Relaxed structures from a DFT study of Fe on Ga's site at the As core of the Frank partial of vacancy type in GaAs (F-43m)

They can include metastable forms and reference structures, such as a clean host or a free molecule. Learned potentials proposed many of the starting structures, and made any amorphous part.

The defect in the dipole's cell (As308FeGa307, net moment 5 μB), relaxed in r2SCAN:
616
Lattice="21.3215 -21.2769 -1.8854 20.0624 21.2769 1.9412 0 0 16.0337" pbc="T T T"
Ga 26.298 -11.05 0.028
As 26.296 -8.591 0.034
Ga 28.543 -7.622 0.01
As 33.07 -7.453 0.035
Ga 7.862 -6.645 0.042
As 28.514 -5.212 0.024
Ga 24.011 -4.547 0.041
As 7.905 -4.177 0.031
Ga 30.555 -3.884 0.036
Ga 10.269 -3.63 -0.038
Ga 3.348 -2.961 0.03
As 24.101 -2.112 0.037
Ga 29.542 -1.702 0.036
Ga 26.365 -1.228 0.022
As 3.49 -0.477 0.042
As 37.708 -0.353 0.05
As 19.107 -18.341 0.091
Ga 21.496 -17.58 0.093
As 21.588 -15.117 0.073
Ga 23.949 -14.343 0.06
Ga 16.947 -14.099 0.077
As 23.975 -11.879 0.05
As 17.002 -11.633 0.069
Ga 19.349 -10.948 0.064
Ga 12.43 -10.404 0.076
As 19.38 -8.497 0.06
As 12.444 -7.948 0.087
Ga 21.703 -7.756 0.052
Ga 14.811 -7.385 0.057
Ga 35.272 -6.259 0.054
As 21.709 -5.309 0.051
As 14.842 -4.95 0.055
Ga 17.19 -4.325 0.061
As 35.278 -3.733 0.052
Ga 37.636 -2.849 0.057
As 17.24 -1.904 0.08
Ga 19.556 -1.17 0.063
Ga 12.623 -0.57 0.079
As 12.541 1.806 0.869
Ga 9.535 7.532 1.753
As 7.395 6.16 1.936
As 14.094 7.676 1.935
As 9.549 10.005 1.87
Ga 11.685 11.334 1.913
Ga 27.48 -14.306 2.025
As 27.484 -11.802 2.039
Ga 29.698 -10.639 2.007
As 29.768 -8.171 2.031
Ga 25.156 -7.774 2.041
Ga 31.893 -6.785 2.042
As 25.153 -5.321 2.042
Ga 27.412 -4.393 2.028
As 31.888 -4.273 2.042
Ga 13.719 -4.089 2.048
As 4.496 -3.844 2.033
Ga 6.882 -3.182 2.04
Ga 34.053 -2.933 2.049
As 27.726 -1.96 2.031
As 13.684 -1.681 2.044
Ga 22.994 -1.251 2.046
As 7.15 -0.679 2.035
As 34.064 -0.304 2.042
Ga 4.803 0.311 2.022
Ga 31.872 0.993 2.031
As 22.985 1.177 2.042
Ga 25.294 1.951 2.032
Ga 18.504 2.105 2.048
As 4.98 2.81 2.01
As 32.156 3.476 2.022
Ga 7.403 3.58 2.002
Ga 34.541 4.032 2.024
As 25.3 4.358 2.022
As 18.521 4.533 2.033
Ga 27.646 4.925 2.02
Ga 20.816 5.305 2.02
As 34.652 6.519 2.013
As 27.725 7.358 2.005
As 20.846 7.744 1.994
Ga 30.104 7.863 2.008
Ga 23.161 8.478 1.997
Ga 16.338 8.59 1.973
As 30.124 10.32 1.999
As 23.187 10.921 1.983
As 16.31 11.031 1.955
Ga 25.527 11.601 1.989
Ga 18.613 11.868 1.967
As 25.559 14.048 1.978
As 18.636 14.324 1.957
Ga 20.975 15.103 1.967
As 21.04 17.563 1.959
As 22.683 -18.407 2.102
Ga 17.938 -17.489 2.094
As 25.13 -15.151 2.066
As 18.065 -15.009 2.081
Ga 20.428 -14.277 2.078
As 20.483 -11.813 2.068
As 13.548 -11.335 2.07
Ga 22.821 -11.048 2.057
Ga 15.9 -10.713 2.073
As 22.844 -8.589 2.053
As 15.922 -8.261 2.071
As 8.958 -7.568 2.054
Ga 18.27 -7.62 2.065
Ga 11.307 -6.964 2.061
As 18.293 -5.182 2.066
As 11.317 -4.478 2.065
Ga 20.609 -4.454 2.057
As 20.685 -2.016 2.056
Ga 16.072 -1.064 2.062
Ga 38.948 0.456 2.052
As 16.227 1.33 2.067
Ga 13.95 5.288 2.162
As 11.533 4.791 2.589
As 12.706 1.558 3.368
As 10.847 6.93 3.7
Ga 12.902 8.301 3.919
As 12.893 10.729 3.931
As 15.148 14.256 3.947
As 17.5 17.601 3.95
As 19.966 20.877 3.949
Ga 26.286 -11.05 4.045
As 26.288 -8.589 4.048
As 12.447 -7.934 4.042
Ga 28.522 -7.593 4.03
As 33.072 -7.461 4.048
As 28.502 -5.193 4.039
Ga 24.015 -4.55 4.05
Ga 30.553 -3.881 4.044
Ga 3.348 -2.962 4.029
Ga 29.54 -1.7 4.019
Ga 19.552 -1.162 4.046
Ga 26.368 -1.235 4.046
As 3.494 -0.478 4.002
Ga 1.157 0.397 3.997
As 30.532 0.498 4.039
Ga 35.357 0.517 4.038
As 26.396 1.146 4.045
Ga 21.851 2.02 4.042
Ga 15.03 2.132 4.008
As 35.617 3.049 4.032
Ga 3.755 3.649 3.992
As 28.735 4.116 4.043
As 21.909 4.453 4.031
Ga 31.123 4.478 4.038
Ga 24.218 5.191 4.04
Ga 17.435 5.355 4.047
As 31.212 6.937 4.017
Ga 33.576 7.481 4.02
As 24.273 7.621 4.002
As 17.444 7.786 3.993
Ga 26.613 8.274 3.988
Ga 19.739 8.588 4.002
As 26.643 10.708 3.987
As 19.75 11.036 3.978
Ga 29.016 11.249 4
Ga 15.132 11.78 3.957
Ga 22.075 11.795 3.985
As 22.117 14.251 3.974
Ga 24.469 14.963 3.984
Ga 17.465 15.132 3.959
Ga 19.868 18.4 3.958
As 19.108 -18.341 4.102
Ga 21.496 -17.582 4.107
As 21.587 -15.119 4.086
Ga 23.946 -14.345 4.075
Ga 16.947 -14.105 4.083
As 23.968 -11.88 4.064
As 17.003 -11.638 4.074
Ga 19.351 -10.949 4.072
Ga 12.437 -10.39 4.058
As 19.382 -8.498 4.068
Ga 21.707 -7.758 4.06
Ga 14.809 -7.357 4.075
Ga 7.858 -6.64 4.06
Ga 35.273 -6.26 4.061
As 21.712 -5.311 4.059
As 14.829 -4.914 4.076
Ga 17.183 -4.316 4.066
As 7.897 -4.169 4.065
As 35.278 -3.733 4.052
Ga 37.635 -2.848 4.064
As 24.102 -2.115 4.052
As 17.235 -1.895 4.051
Ga 12.685 -0.755 4.098
As 37.707 -0.351 4.054
Ga 8.237 0.113 4.146
As 19.546 1.269 4.077
As 8.554 2.611 4.056
As 15.173 4.519 4.086
Ga 10.263 -3.639 4.171
Ga 11.013 3.152 4.292
As 10.343 -1.217 4.805
Ga 28.61 1.825 4.8
Ga 9.557 7.346 5.801
As 9.596 9.888 5.845
As 7.353 6.147 5.908
As 13.999 7.53 5.946
Ga 11.684 11.319 5.932
As 27.494 -11.81 6.044
Ga 29.719 -10.669 5.973
As 29.776 -8.191 6.014
Ga 31.89 -6.779 6.045
As 4.466 -3.851 6.041
As 27.744 -1.959 6.048
Ga 4.66 0.337 6.03
Ga 31.931 0.872 6.041
As 22.936 1.167 6.044
Ga 25.217 1.911 6.036
As 4.948 2.819 6.002
As 32.153 3.412 6.03
Ga 7.369 3.601 6.019
Ga 34.526 4.023 6.035
As 25.339 4.34 6.026
Ga 27.67 5.06 6.024
Ga 20.813 5.294 6.041
As 34.651 6.511 6.026
As 27.712 7.457 6.012
As 20.862 7.736 6
Ga 30.108 7.883 6.015
Ga 16.253 8.52 5.986
Ga 23.173 8.481 6.005
As 30.134 10.336 6.007
As 23.19 10.922 5.991
As 16.283 10.983 5.965
Ga 25.534 11.584 5.997
Ga 18.592 11.845 5.978
As 25.561 14.036 5.99
As 18.625 14.308 5.966
Ga 20.967 15.096 5.974
As 21.038 17.558 5.964
As 22.691 -18.406 6.117
Ga 17.937 -17.487 6.103
As 25.141 -15.15 6.081
As 18.064 -15.007 6.091
Ga 20.426 -14.276 6.089
Ga 27.5 -14.316 6.056
As 20.482 -11.812 6.078
As 13.538 -11.314 6.076
Ga 22.819 -11.046 6.07
Ga 15.898 -10.723 6.075
As 22.844 -8.587 6.066
As 15.921 -8.276 6.068
Ga 25.156 -7.771 6.056
As 8.973 -7.576 6.06
Ga 18.267 -7.622 6.07
Ga 11.357 -7.09 6.074
As 25.153 -5.319 6.056
As 18.286 -5.186 6.069
As 11.406 -4.661 6.077
Ga 20.601 -4.458 6.061
Ga 27.413 -4.39 6.051
As 31.887 -4.265 6.05
Ga 13.737 -3.994 6.084
Ga 6.832 -3.168 6.064
Ga 34.068 -2.948 6.057
As 20.653 -2.022 6.06
As 13.844 -1.544 6.109
Ga 22.967 -1.26 6.051
Ga 16.198 -1.026 6.075
As 6.919 -0.638 6.083
As 34.124 -0.334 6.05
Ga 38.956 0.455 6.061
As 16.047 1.375 6.115
Ga 18.382 2.116 6.07
As 18.513 4.54 6.067
Ga 13.903 5.081 6.077
As 12.12 3.425 6.417
As 10.379 -1.184 7.333
Ga 28.609 1.827 7.273
As 10.703 6.875 7.854
Ga 12.835 8.207 7.941
As 12.874 10.668 7.94
Ga 28.547 -7.628 8.04
As 28.516 -5.217 8.047
As 7.913 -4.173 8.046
Ga 10.275 -3.615 7.979
Ga 3.349 -2.957 8.047
Ga 26.361 -1.229 8.038
Ga 8.331 0.21 7.959
Ga 1.156 0.399 8.036
As 30.529 0.498 8.039
As 26.393 1.152 8.032
As 19.561 1.262 8.045
As 8.584 2.824 8.045
As 35.618 3.047 8.04
Ga 3.768 3.651 8.008
As 28.733 4.122 8.012
As 21.924 4.45 8.039
Ga 31.123 4.48 8.018
Ga 24.228 5.19 8.015
As 31.212 6.938 8.018
Ga 33.572 7.496 8.024
As 24.273 7.62 8.014
As 17.454 7.785 7.985
Ga 26.613 8.272 8.033
Ga 19.747 8.587 7.993
As 26.641 10.705 8.012
As 19.751 11.034 7.983
Ga 29.012 11.246 8.01
Ga 15.11 11.76 7.96
Ga 22.075 11.793 7.991
As 15.14 14.246 7.955
As 22.11 14.247 7.981
Ga 24.459 14.957 7.987
Ga 17.461 15.129 7.965
As 17.501 17.601 7.957
Ga 19.874 18.403 7.966
As 19.989 20.881 7.957
As 19.107 -18.341 8.11
Ga 21.495 -17.579 8.114
As 21.59 -15.116 8.094
Ga 23.952 -14.341 8.087
Ga 16.947 -14.097 8.093
As 23.976 -11.878 8.073
As 17.001 -11.63 8.085
Ga 26.3 -11.052 8.058
Ga 19.349 -10.946 8.081
Ga 12.43 -10.402 8.092
As 26.298 -8.592 8.057
As 19.378 -8.494 8.076
As 12.445 -7.947 8.102
Ga 21.702 -7.754 8.069
As 33.069 -7.453 8.053
Ga 14.812 -7.382 8.068
Ga 7.865 -6.642 8.058
Ga 35.272 -6.259 8.071
As 21.706 -5.307 8.067
As 14.841 -4.949 8.062
Ga 24.008 -4.547 8.057
Ga 17.188 -4.322 8.076
Ga 30.555 -3.884 8.058
As 35.278 -3.733 8.068
Ga 37.636 -2.849 8.073
As 24.096 -2.111 8.054
As 17.237 -1.903 8.096
Ga 29.541 -1.702 8.055
Ga 19.554 -1.169 8.079
Ga 12.7 -0.588 8.091
As 3.492 -0.472 8.058
As 37.707 -0.353 8.067
Ga 35.357 0.515 8.063
Ga 21.861 2.016 8.051
As 15.127 4.524 8.111
Ga 17.398 5.357 8.077
Ga 14.96 2.122 8.223
Ga 10.718 4.377 8.152
As 12.606 1.742 8.87
Ga 9.485 7.559 9.832
As 14.098 7.661 9.942
As 9.539 10.019 9.906
Ga 11.686 11.335 9.935
Ga 27.41 -4.391 10.046
As 4.501 -3.838 10.048
Ga 6.889 -3.171 10.046
As 27.723 -1.958 10.047
As 7.167 -0.659 10.032
Ga 4.808 0.315 10.037
Ga 31.872 0.993 10.047
Ga 25.292 1.951 10.048
As 4.971 2.815 10.029
As 32.156 3.476 10.038
Ga 7.377 3.604 10.037
Ga 34.541 4.032 10.041
As 25.3 4.358 10.04
Ga 27.645 4.925 10.037
Ga 20.83 5.306 10.042
As 7.368 6.177 9.966
As 34.653 6.52 10.029
As 27.726 7.358 10.022
As 20.851 7.744 10.01
Ga 30.104 7.862 10.024
Ga 23.165 8.481 10.014
Ga 16.342 8.59 9.981
As 30.125 10.319 10.015
As 23.19 10.924 9.999
As 16.308 11.031 9.969
Ga 25.529 11.604 10.005
Ga 18.614 11.868 9.983
As 25.563 14.051 9.994
As 18.636 14.324 9.973
Ga 20.976 15.105 9.984
As 21.041 17.565 9.976
As 22.685 -18.408 10.122
Ga 17.938 -17.488 10.112
As 25.136 -15.153 10.095
As 18.065 -15.008 10.098
Ga 20.428 -14.277 10.097
Ga 27.49 -14.31 10.081
As 20.481 -11.812 10.085
As 27.488 -11.805 10.071
As 13.548 -11.334 10.086
Ga 22.819 -11.047 10.077
Ga 15.899 -10.71 10.088
Ga 29.711 -10.657 10.064
As 22.842 -8.588 10.071
As 15.919 -8.257 10.086
As 29.773 -8.184 10.062
Ga 25.154 -7.772 10.06
As 8.958 -7.571 10.069
Ga 18.268 -7.618 10.082
Ga 11.306 -6.964 10.077
Ga 31.895 -6.79 10.065
As 25.151 -5.32 10.059
As 18.289 -5.179 10.084
As 11.321 -4.48 10.08
Ga 20.605 -4.451 10.074
As 31.89 -4.277 10.061
Ga 13.729 -4.114 10.073
Ga 34.053 -2.935 10.067
As 20.68 -2.014 10.075
As 13.7 -1.72 10.075
Ga 22.99 -1.249 10.063
Ga 16.077 -1.072 10.092
As 34.064 -0.305 10.058
Ga 38.947 0.457 10.069
As 22.982 1.178 10.059
As 16.257 1.32 10.101
Ga 18.524 2.098 10.074
As 18.543 4.527 10.058
Ga 14.001 5.268 10.126
As 11.584 4.74 10.523
As 12.772 1.471 11.4
As 10.861 6.855 11.706
Ga 12.899 8.279 11.924
As 12.889 10.714 11.944
Ga 28.519 -7.59 12.049
Ga 3.349 -2.961 12.044
Ga 29.54 -1.7 12.035
As 3.493 -0.478 12.014
Ga 1.157 0.397 12.012
Ga 15.051 2.123 12.04
As 35.617 3.049 12.049
Ga 3.76 3.647 12.021
As 31.212 6.937 12.034
Ga 33.576 7.482 12.036
As 24.273 7.621 12.019
As 17.446 7.789 12.005
Ga 26.613 8.274 12.005
Ga 19.741 8.59 12.014
As 26.642 10.707 12.003
As 19.751 11.038 11.993
Ga 29.016 11.247 12.016
Ga 15.128 11.775 11.971
Ga 22.077 11.797 12
As 15.147 14.253 11.962
As 22.119 14.254 11.99
Ga 24.472 14.966 11.999
Ga 17.465 15.131 11.974
As 17.5 17.6 11.966
Ga 19.868 18.4 11.975
As 19.964 20.877 11.965
As 19.108 -18.342 12.119
Ga 21.497 -17.584 12.125
As 21.587 -15.12 12.104
Ga 23.947 -14.347 12.097
Ga 16.945 -14.104 12.099
As 23.967 -11.881 12.083
As 17.001 -11.637 12.09
Ga 26.285 -11.051 12.07
Ga 19.348 -10.948 12.089
Ga 12.437 -10.392 12.075
As 26.287 -8.588 12.066
As 19.379 -8.497 12.084
As 12.447 -7.937 12.058
Ga 21.704 -7.756 12.076
As 33.078 -7.473 12.065
Ga 14.81 -7.364 12.099
Ga 7.855 -6.645 12.073
Ga 35.274 -6.264 12.078
As 21.71 -5.31 12.075
As 28.5 -5.191 12.056
As 14.831 -4.924 12.107
Ga 24.013 -4.548 12.066
Ga 17.183 -4.319 12.091
As 7.894 -4.174 12.074
Ga 30.553 -3.882 12.06
As 35.279 -3.736 12.068
Ga 37.635 -2.849 12.081
As 24.1 -2.114 12.068
As 17.234 -1.898 12.083
Ga 19.551 -1.163 12.072
Ga 26.366 -1.233 12.062
Ga 12.696 -0.81 12.143
As 37.706 -0.352 12.071
As 30.532 0.498 12.056
Ga 35.357 0.517 12.054
As 26.395 1.148 12.062
As 19.554 1.268 12.108
Ga 21.856 2.019 12.066
As 8.562 2.59 12.057
As 28.735 4.116 12.06
As 15.175 4.514 12.088
As 21.912 4.453 12.056
Ga 31.123 4.478 12.055
Ga 24.22 5.191 12.061
Ga 17.438 5.357 12.058
Ga 10.26 -3.65 12.187
Ga 8.234 0.097 12.158
Ga 11.041 3.028 12.175
As 10.338 -1.232 12.825
Ga 28.61 1.825 12.816
As 7.394 6.117 13.944
Ga 9.652 7.244 13.909
As 9.629 9.826 13.879
Ga 29.73 -10.678 13.978
As 29.778 -8.197 14.024
Ga 4.654 0.331 14.044
As 4.971 2.809 14.019
As 32.153 3.412 14.047
As 25.341 4.34 14.046
Ga 27.671 5.06 14.042
As 34.65 6.511 14.043
As 27.711 7.457 14.029
As 14.019 7.592 13.966
As 20.857 7.736 14.017
Ga 30.107 7.882 14.032
Ga 16.272 8.548 13.999
Ga 23.17 8.48 14.021
As 30.133 10.335 14.024
As 23.188 10.921 14.007
As 16.292 11.003 13.981
Ga 11.686 11.301 13.954
Ga 25.532 11.581 14.013
Ga 18.599 11.854 13.993
As 25.559 14.034 14.006
As 18.629 14.314 13.982
Ga 20.97 15.099 13.99
As 21.04 17.56 13.979
As 22.697 -18.408 14.132
Ga 17.936 -17.488 14.119
As 25.15 -15.155 14.096
As 18.061 -15.007 14.107
Ga 20.423 -14.276 14.104
Ga 27.517 -14.332 14.073
As 20.479 -11.812 14.094
As 27.501 -11.819 14.057
As 13.537 -11.314 14.093
Ga 22.816 -11.045 14.085
Ga 15.897 -10.726 14.095
As 22.842 -8.586 14.081
As 15.922 -8.279 14.091
Ga 25.152 -7.768 14.07
As 8.971 -7.577 14.077
Ga 18.267 -7.625 14.09
Ga 11.356 -7.096 14.09
Ga 31.892 -6.785 14.057
As 25.152 -5.316 14.07
As 18.288 -5.189 14.089
As 11.405 -4.668 14.095
Ga 20.603 -4.459 14.08
Ga 27.411 -4.384 14.064
As 31.888 -4.27 14.064
Ga 13.736 -4.003 14.117
As 4.459 -3.86 14.057
Ga 6.824 -3.186 14.073
Ga 34.068 -2.95 14.073
As 20.656 -2.024 14.081
As 27.744 -1.955 14.062
Ga 22.97 -1.261 14.071
Ga 16.187 -1.025 14.103
As 6.901 -0.666 14.083
As 34.124 -0.335 14.067
Ga 38.957 0.454 14.077
Ga 31.932 0.872 14.057
As 22.94 1.167 14.067
Ga 25.22 1.911 14.056
Ga 18.382 2.119 14.096
Ga 7.413 3.571 14.058
Ga 34.526 4.023 14.052
As 18.498 4.543 14.089
Ga 13.938 5.164 14.059
Ga 20.803 5.295 14.061
As 13.834 -1.551 14.166
As 16.042 1.38 14.151
As 11.814 3.98 14.241
Ga 28.611 1.827 15.29
As 10.333 -1.199 15.352
As 10.848 6.675 15.929
Ga 8.261 0.176 15.982
Ga 3.78 3.644 16.022
As 28.735 4.122 16.029
Ga 31.124 4.48 16.035
Ga 24.225 5.19 16.032
As 31.211 6.938 16.035
Ga 33.572 7.496 16.041
As 24.27 7.62 16.031
As 17.446 7.789 16.004
Ga 12.807 8.207 15.968
Ga 19.741 8.584 16.012
As 12.886 10.67 15.961
As 26.638 10.703 16.029
As 19.748 11.032 16
Ga 29.01 11.245 16.026
Ga 15.113 11.764 15.98
Ga 22.072 11.789 16.008
As 15.144 14.249 15.973
As 22.107 14.243 15.998
Ga 24.455 14.95 16.004
Ga 17.463 15.131 15.983
As 17.503 17.603 15.974
Ga 19.875 18.403 15.983
As 19.99 20.881 15.973
Ga 1.157 0.398 16.052
As 30.531 0.498 16.055
Ga 35.358 0.515 16.079
As 26.397 1.152 16.05
As 19.56 1.261 16.066
Ga 21.861 2.017 16.071
As 8.609 2.699 16.065
As 35.617 3.046 16.056
As 21.919 4.45 16.056
As 15.059 4.558 16.138
Ga 17.358 5.36 16.089
Ga 26.61 8.271 16.05
Ga 14.931 2.165 16.234
Fe 10.859 3.89 16.38
